Computed values

anatase hafnium dioxide(110) surface, 7.0 Å thick film by GGA-PBEsol -> VBM depth below vacuum 5.93 eV
ordered In0.2Ga0.4Al0.4N(110) surface [I4mm], 8.6 Å thick film by GGA-PBEsol -> VBM depth below vacuum 4.46 eV
alpha-cristobalite GeO2 [P41212], (100) surface, 5.0 Å film by r²SCAN -> VBM depth below vacuum 8.74 eV
scheelite-type BaWO4 [I41/a], (001) surface, 12.5 Å film by HSE06@PBE -> VBM depth below vacuum 8.08 eV
ordered Ge0.75Si0.25(001) surface [P21/m], 13.0 Å slab, dangling bonds saturated with H by r²SCAN -> VBM depth below vacuum 4.47 eV
anticotunnite lithia(001) surface, 11.7 Å thick film by r²SCAN -> VBM depth below vacuum 3.97 eV
ordered Rb0.2Na0.8I(100) surface [C2/m], 13.4 Å thick film by HISS+SOC -> VBM depth below vacuum 6.63 eV
LaPdAs [P63/mmc], (11-20) surface, 6.5 Å film by r²SCAN -> VBM depth below vacuum 3.67 eV
Rb2YScS4(11-20) surface [P-3m1], 7.8 Å thick film by DFT-LDA -> VBM depth below vacuum 4.52 eV
ZrS2Br2, Cl incorporated on the Br sublattice in a sheet, 25% Cl-doped by TASK (remark: doubtful: the result may have an error that comes from the set-up or the analysis) -> VBM depth below vacuum 6.51 eV
15R-zinc(II) sulfide(11-20) surface, 5.7 Å thick film by r²SCAN -> VBM depth below vacuum 6.38 eV [observed: ZnS (phase not stated): ionisation energy 7.5 eV (photothreshold)]
ScSbS3 [P21/m], sheet, 1 layer by DFT-LDA -> VBM depth below vacuum 5.94 eV
AlB3N2P2 [Cm], sheet, 1 layer by HSE12 (remark: doubtful) -> VBM depth below vacuum 6.19 eV
ordered In0.6Al0.4P0.6Sb0.4(010) surface [Cm], 8.4 Å thick film by r²SCAN -> VBM depth below vacuum 5.37 eV
aluminum oxide chloride (AlOCl), neutral Cl vacancy in a sheet, calculated in a cell of 24 atoms by r²SCAN (remark: doubtful) -> VBM depth below vacuum 6.04 eV
ordered LaAs0.5Sb0.5(11-20) surface [P63/mmc], 6.6 Å thick film by GGA-PBEsol -> VBM depth below vacuum 3.45 eV
Rb2IrO2F4(110) surface [C2/m], 20.7 Å thick film by r²SCAN -> VBM depth below vacuum 4.38 eV
Hf4ZrSe10 [C2/m], sheet, 2 layers by HSE06+D3 -> VBM depth below vacuum 6.10 eV
ordered In0.5Al0.5P0.5Sb0.5(11-20) surface [P3m1], 4.2 Å thick film by vdW-DF2 -> VBM depth below vacuum 5.35 eV
KMnSbI6(11-20) surface [P312], 11.3 Å thick film by HISS -> VBM depth below vacuum 6.97 eV
silver(I) tricyanomethanide (AgC4N3) [Ima2], atomically thin sheet, 2-layer by HSE06+D3(BJ) -> VBM depth below vacuum 6.62 eV
lanthanum triiodide (LaI3) [Cmcm], atomically thin sheet, layer count 1 by HSE06+D3(BJ) -> VBM depth below vacuum 6.64 eV
NaCd2InS4(100) surface [I-42m], 15.1 Å thick film by GGA-PBEsol -> VBM depth below vacuum 5.78 eV
SnSi6C(010) surface [Cm], 3.6 Å thick film by GGA-PBEsol -> VBM depth below vacuum 4.76 eV
KAg3Te2(110) surface [C2/m], 4.3 Å thick film by PBEsol+D3(BJ) -> VBM depth below vacuum 4.42 eV
mercuric selenide (HgSe) [Pmn21], (100) facet, 7.9 Å thick film by r²SCAN (remark: doubtful: a label or description may not fit the structure that was computed) -> VBM depth below vacuum 5.24 eV [observed: HgSe (F-43m): ionisation energy 5.8 eV (photoelectric threshold)]
SrAu2SnSe4(010) surface [I222], 15.8 Å thick film by GGA-PBEsol -> VBM depth below vacuum 5.03 eV
In2SnMoO8(010) surface [Cmmm], 10.4 Å thick film by HSE -> VBM depth below vacuum 8.00 eV
CuAlSeTe(010) surface [Cc], 12.2 Å thick film by WC -> VBM depth below vacuum 5.06 eV
Ta2WMoO11 [R3m], atomically thin sheet, 2-layer by HLE17 (remark: doubtful) -> VBM depth below vacuum 10.88 eV
CuPt-ordered InP0.5As0.5(11-20) surface, 8.5 Å thick film by DFT-LDA -> VBM depth below vacuum 5.25 eV
BSi2As(110) surface [I-42d], 3.6 Å thick film by PBEsol+D3(BJ) -> VBM depth below vacuum 4.68 eV